Calculated properties

* rhombohedral Sc₂SiS in R3̄m, #166: SCAN+rVV10 density of states N(E) averaged over approximately E_F ± 0.2 eV 0.276 states/eV per atom, Fermi velocity averaged over the Fermi surface 4.825 10⁵ m/s
* rhombohedral MgHg₂Zn₂Se₅ in R3m, #160: r2SCAN hole effective mass m_h* harmonically averaged over directions 0.179 m0, G_VRH 18.33 GPa, Hill-averaged Young's modulus 49.43 GPa, C11 77.73 GPa, C12 41.77 GPa
* La2STeH2 in P-3m1: WC ΔE_f -1.54 eV atom⁻¹
* hexagonal Mo₄AuGeC₂ in P6̄m2, #187: r2SCAN ΔE_f -0.03 eV atom⁻¹
* monoclinic C₂F₃N in P2₁/c, #14, pressure: 1.5 GPa: rVV10 (remark: doubtful) electron effective mass m* 2.78 m0
* MgMnRu2 in R-3m, +3% biaxial strain in the (0001) plane: r2SCAN density of states N(E) averaged over approximately E_F ± 0.4 eV 1.053 states/eV per atom, highest spin magnetic moment among all atomic sites 3.321 μ_B, strain energy per atom 25.80 meV atom⁻¹, average in-plane stress (tensile positive) 9.386 GPa
* orthorhombic Ti₆Fe₅Al in Immm, #71, pressure: 12 GPa: PBEsol calculated band-gap energy 0.00 eV
* orthorhombic CaN₆ in Fddd, #70, -1.2% (100) biaxial strain: HSE06 calculated band-gap energy 4.72 eV
* Cr2Pd3Pt5 in Pm, no spin: OFR2 density of states N(E) averaged over approximately E_F ± 0.2 eV 1.165 states/eV per atom, ΔE vs. ferromagnetic start 372.4 meV per Cr atom
* trigonal BaFeCoO₆ in P312, #149, pressure: 1.5 GPa: r2SCAN incompressibility 117 GPa
* tetragonal Zr₂PtNi₃Si₄ in P4̄m2, #115: HSE06 atomic volume 14.0 Å³ per atom
* MnRhNiZn in Pmmm: PBEsol density of states N(E) averaged over approximately E_F ± 0.2 eV 0.472 states/eV per atom, spin polarization near E_F 45.33 %, highest spin magnetic moment among all atomic sites 3.411 μ_B, magneto-crystalline anisotropy energy per atom (positive values indicate an easy axis) -0.029 meV atom⁻¹, magnetocrystalline anisotropy constant K (K > 0 for an easy axis) -0.378 MJ/m³, orbital contribution to the magnetic moment of the most magnetic element 0.015 μ_B
* In5SbAlP7 in R3m: r2SCAN ΔE_f -0.25 eV atom⁻¹
* TiSi2-type RuAl₂, +1% (001) biaxial strain: r2SCAN calculated lowest direct bandgap 1.306 eV
* tetragonal NaBSe₂ in I4̄2d, #122: r2SCAN ΔE_f -0.62 eV atom⁻¹
* α-BiF₃: r2SCAN cell parameter a 5.709 angstrom, ρ 9.494 g/cm3, mean NN distance 2.472 angstrom [lab value: a = 5.853 Å (cubic), density = 8.3 g/cm³ (cubic, 298 K)]
* orthorhombic Ca₄N₂Se in Cmcm, #63: r2SCAN hole effective mass m_h* harmonically averaged over directions 1.198 m0
* tetragonal Ca₂SiO₄ in I4/mmm, #139, pressure: 16 GPa: DD-RSH-CAM calculated lowest direct bandgap 8.819 eV
* monoclinic Hf₄CN₃ in C2/c, #15: PBEsol density of states N(E) averaged over approximately E_F ± 0.4 eV 0.263 states/eV per atom
* Ir3CuAl4 in I4/mmm, I4/mmm order with 42% unlike pairs: vdW-DF-C09 (remark: doubtful: it includes the strain energy of another functional's geometry) ΔE_f -0.78 eV atom⁻¹
* triclinic KGaBr₆ in P1, #1: GW (G0W0@r2SCAN) calculated band-gap energy 5.01 eV
* monoclinic La₄PdPS₂ in P2/m, #10: r2SCAN atomic volume 26.8 Å³ per atom
* rhombohedral Sc₅AlGaN₇ in R3m, #160, -0.5% (0001) biaxial strain: MACE-MPA-0 (machine-learned potential) atomic volume 10.7 Å³ per atom
* monoclinic HfPt₃Si₄ in Pm, #6: vdW-DF-cx density of states N(E) averaged over approximately E_F ± 0.2 eV 0.344 states/eV per atom